At the DFT-HSE06 level, a defect pair of calcium replacing aluminum and zinc replacing aluminum (CaAl–ZnAl) in 2H-AlN (charge +1, spin 3/2, about Cs symmetry, nucleus: N with 3 Al at 1.90 to 1.95 Å and 1 Ca at 2.22 Å, with the most spin, mean of 2 alike) (remark: a state with opposed spins is lower; the ground state is unsure) shows a site-projected net spin of p character (PAW sphere) of 0.489 electrons. According to DFT-HSE06, a defect pair of scandium replacing gallium and a missing gallium atom (ScGa–VGa) in wurtzite GaN (charge -1, spin 1, about Cs symmetry, nucleus: N with 3 Ga at 1.92 to 1.93 Å, with the most spin, mean of 2 alike) has a site-projected net spin of p character (PAW sphere) of 0.540 electrons. At the DFT-HSE06 level, a defect pair of germanium replacing aluminum and germanium replacing aluminum (GeAl–GeAl) in corundum (Al₂O₃) (charge -1, spin 1/2, about C1 symmetry, nucleus: O with 2 Al at 1.80 to 1.92 Å and 2 Ge at 1.90 to 2.15 Å, 1.9 Å from the atom with the most spin) (remark: this charge is never the stable one) shows a site-projected net spin of p character (PAW sphere) of 0.048 electrons. At the DFT-HSE06 level, a defect pair of zinc replacing gallium and an interstitial hydrogen atom (Zn_Ga–Hᵢ) in β-Ga₂O₃ (charge +1, spin 1/2, on the Ga site with 4 O at a mean 1.84 Å, about C1 symmetry, nucleus: O with 2 Ga at 1.91 to 2.04 Å and 1 Zn at 2.01 Å, with the most spin) shows a site-projected net spin of p character (PAW sphere) of 0.612 electrons. According to DFT-HSE06, iridium replacing zirconium (IrZr) in monoclinic ZrO₂ (P2₁/c, #14) (charge 0, spin 1/2, about C1 symmetry, nucleus: O with 1 Ir at 1.94 Å and 2 Zr at 2.07 to 2.19 Å, 1.94 Å from the atom with the most spin) has a site-projected net spin of p character (PAW sphere) of 0.063 electrons. According to DFT-HSE06, a defect pair of arsenic replacing germanium and nitrogen replacing oxygen (AsGe–NO) in rutile GeO₂ (charge +1, spin 1/2, about Cs symmetry, nucleus: O with 1 As at 1.86 Å and 2 Ge at 1.93 Å, 2.63 Å from the atom with the most spin, mean of 2 alike) has a site-projected net spin of p character (PAW sphere) of 0.019 electrons. At the DFT-HSE06 level, a defect pair of lutetium replacing hafnium and scandium replacing hafnium (LuHf–ScHf) in monoclinic HfO₂ (charge -1, spin 1/2, about C1 symmetry, nucleus: O with 2 Hf at 2.03 to 2.12 Å and 1 Sc at 2.06 Å, 2.73 Å from the atom with the most spin) (remark: this charge is never the stable one) shows a site-projected net spin of p character (PAW sphere) of 0.050 electrons. According to DFT-HSE06, Ge on Y's site next to interstitial H in cubic Y2O3 (Ia-3) (charge +1, spin 1/2, on the Y site with 6 O at a mean 2.28 Å, about C1 symmetry, nucleus: O with 1 H at 0.98 Å and 3 Y at 2.25 to 2.38 Å, 3.07 Å from the atom with the most spin) (remark: this charge is never the stable one) has a site-projected net spin of p character (PAW sphere) of 0.051 electrons. According to DFT-HSE06, a defect pair of strontium replacing lanthanum and an interstitial hydrogen atom (Sr_La–Hᵢ) in hexagonal La₂O₃ (P-3m1, #164) (charge -1, spin 1/2, about Cs symmetry, nucleus: O with 4 La at 2.34 to 2.45 Å and 1 H at 2.50 Å, 2.5 Å from the atom with the most spin, mean of 3 alike) (remark: this charge is never the stable one) has a site-projected net spin of p character (PAW sphere) of 0.044 electrons. At the DFT-HSE06 level, Cd on Ti's site in tetragonal SrTiO3 (I4/mcm) (charge -1, spin 1/2, about C1 symmetry, nucleus: O with 1 Ti at 1.81 Å, 1 Cd at 2.14 Å and 4 Sr at 2.58 to 3.04 Å, 5.01 Å from the atom with the most spin) (remark: this charge is never the stable one; some of the distortion may be the host's own) shows a site-projected net spin of p character (PAW sphere) of 0.011 electrons. According to DFT-HSE06, cobalt replacing boron (CoB) in c-BN (charge +1, spin 1/2, about Cs symmetry, nucleus: N with 3 B at 1.56 to 1.57 Å and 1 Co at 1.75 Å, 1.75 Å from the atom with the most spin, mean of 2 alike) has a site-projected net spin of p character (PAW sphere) of -0.041 electrons. At the DFT-HSE06 level, a defect pair of gallium replacing silicon and sulfur replacing oxygen (GaSi–SO) in alpha-quartz SiO₂ (P3₂21, #154) (charge 0, spin 1/2, about C1 symmetry, nucleus: O with 2 Si at 1.59 to 1.62 Å, 3.02 Å from the atom with the most spin) shows a site-projected net spin of p character (PAW sphere) of 0.022 electrons. At the DFT-HSE06 level, a defect pair of magnesium replacing titanium and a missing oxygen atom (MgTi–VO) in rutile TiO₂ (P4₂/mnm, #136) (charge +1, spin 1/2, about C1 symmetry, nucleus: O with 2 Ti at 1.99 to 2.24 Å and 1 Mg at 2.00 Å, with the most spin) (remark: this charge is never the stable one) shows a site-projected net spin of p character (PAW sphere) of 0.697 electrons. According to DFT-HSE06, gold replacing hafnium (AuHf) in HfZrO₄ (Pc, #7) (polar orthorhombic phase, Hf and Zr in alternate (001) planes, charge 0, spin 1/2, about C1 symmetry, nucleus: O with 2 Zr at 2.06 to 2.13 Å and 1 Au at 2.20 Å, with the most spin) has a site-projected net spin of p character (PAW sphere) of 0.392 electrons. At the DFT-HSE06 level, a defect pair of fluorine replacing oxygen and nitrogen replacing oxygen (FO–NO) in HfSiO₄ (I4₁/amd, #141) (charge -1, spin 1/2, about Cs symmetry, nucleus: O with 1 Si at 1.64 Å and 2 Hf at 2.07 to 2.34 Å, 2.88 Å from the atom with the most spin, mean of 2 alike) (remark: this charge is never the stable one) shows a site-projected net spin of p character (PAW sphere) of 0.041 electrons. At the DFT-HSE06 level, a defect pair of indium replacing tin and niobium replacing tin (InSn–NbSn) in tetragonal rutile SnO₂ (charge +1, spin 1/2, about Cs symmetry, nucleus: O with 2 Sn at 2.16 to 2.18 Å and 1 In at 2.28 Å, with the most spin) shows a site-projected net spin of p character (PAW sphere) of 0.712 electrons.